Simulation summary

| formula | symmetry | case | method | remark | substitution energy [eV] |
|---|---|---|---|---|---|
| hexagonal NbAuAl | P6̄m2 | Al-site Ga, 1 out of 12 | DFT-r2SCAN | - | 0.20 |
| Cu2GeS2Te | Imm2 | P substituting for S, 1 in 10 | r2SCAN+SOC | doubtful: it includes the strain energy of another functional's geometry | 1.01 |
| Nb2Mo2S5Se3 | P1 | Te substituting for Se (site 1 of 3), 1 in 6 | HSE06+D3(BJ) | doubtful: the cell isn't fully relaxed | 0.59 |
| Cu2CdSnS2Se2 | Fmm2 | Cl substituting for Se, 1 in 8 | PET-OMat-S (machine-learned potential) | - | -0.25 |